Computed values

compound & symmetry & case & method & remark & result \\
\hline
HfZrO4 & P21 & As on Zr's site, an ordered alloy & r2SCAN with HSE06 band edges & the host's gap may be too narrow; this method missed its lab check & transition level (1+/1-) above E$_v$ 2.42 eV; transition level (1+/1-) below E$_c$ 3.28 eV \\
interstitial H at the Σ11 (113)[1-10] symmetric tilt grain boundary in fluorite CoSi2 & - & segregant areal density 2.13 nm^-2 & PBEsol + Landauer transport & the same calculation in r2SCAN missed its lab check on pure metals' clean boundaries & RA_doped − RA_clean 0.42 fΩ m²; specific resistance 2.27 fΩ m²; mean electron reflectance 64.8 %; specific Landauer conductance (per unit area) 0.2852 ×10¹⁵ S/m² \\
bare Ru(0001) & - & reaction [C6H6N]* + Ru(C6H6)(chd) → [C6H6N]Ru(C6H6)* + chd (Ru(C6H6)(chd) = (benzene)(1,3-cyclohexadiene)ruthenium) at a full inhibitor layer of aniline (bound by aniline → C6H6N* + ½ H2; 1.9 per nm²), 1.57 nm² cell, gas at 10 Pa & transition-state theory on r2SCAN+rVV10 & not checked against measurements; from a constrained structure, not a true saddle; the true top may be higher; with estimated vibrations & base-10 logarithm of the Arrhenius A factor for reaction from the adsorbed precursor state in s⁻¹ at 250 °C 12.9; lg(k/s⁻¹) for the reaction starting from the adsorbed state, 250 °C -0.7 \\
Mo(CH$_3$NCH$_2$)/Mo(110) adsorption system & - & - & optB88-vdW//rev-vdW-DF2 & the same calculation in rev-vdW-DF2 missed its lab check & ΔE$_{form}$ (ref. Mo(s), CH$_4$(g), NH$_3$(g), H$_2$(g)) 1.67 eV \\